DFT results

## AuBa2As (Fm-3m)
r2SCAN+rVV10 results
per-atom electron population of the occupied Ba(5p) states: 6.0
VBM-referenced center of mass of the occupied Ba 5p partial DOS: -13.45 eV
per-atom electron population of the occupied Au(5d) states: 9.9
VBM-referenced center of mass of the occupied Au 5d partial DOS: -3.83 eV
per-atom electron population of the occupied As(4s) states: 1.8
VBM-referenced center of mass of the occupied As 4s partial DOS: -9.12 eV